At the r²SCAN level, ordered Ta1.5Nb0.5GaC (#156) shows a Fermi-level density of states g(EF) in the presence of SOC of 0.40 per eV per atom.
According to r²SCAN+rVV10, Ba2Cu (#139) has a size of the Cu NMR quadrupolar coupling CQ of 5.25 MHz and a highest NQR transition frequency for Cu of 2.62 MHz.